Calculated properties

crystal	space group	case	theory	remark	result
HfO2	Pca21	C on O's site next to interstitial H, charge +3, at a 3-fold site of O, C1 symmetry, local vibrational mode: the 3rd highest of 5, a bend or wag of H across its bond to C	r2SCAN meta-GGA	-	fraction of the mode's kinetic energy localized on the defect's H atom 0.74; fraction of the mode's kinetic energy localized on the defect's C atom 0.19; squared amplitude of the normalised mass-weighted eigenvector on one O atom at a distance of 1.46 Å from the defect C 0.04; squared amplitude of the normalised mass-weighted eigenvector on one O atom at a distance of 1.44 Å from the defect C 0.03
hexagonal GaN	-	Mn_Ga-Li_Ga pair, charge 0, Cs symmetry, local vibrational mode: the highest of 7, mostly of atoms other than the defect's Li	r2SCAN meta-GGA	-	squared amplitude of the normalised mass-weighted eigenvector on one N atom at a distance of 2.21 Å from the defect Li 0.67; fraction of the mode's kinetic energy on a nearby Mn atom 0.13; squared amplitude of the normalised mass-weighted eigenvector on one N atom at a distance of 2.00 Å from the defect Li 0.03
A-La2O3	-	O_i-O_i pair, charge -2, at a 6-fold site of O, C1 symmetry, local vibrational mode: the 4th highest of 6	r2SCAN meta-GGA	may lie within the host's longitudinal optical band	share of the mode's kinetic energy (on an O 2.65 Å from the defect's O, the 4th highest in share of 4 such) 0.03
4H-SiC	-	O_C-C_Si pair, 4H polytype, charge +1, Cs symmetry, local vibrational mode: the highest of 3, mostly of atoms other than the defect's C and O, in a phonon gap	r2SCAN meta-GGA	-	fraction of the mode's kinetic energy on a C atom 1.58 Å from the defect C (smaller fraction of 2 such atoms) 0.02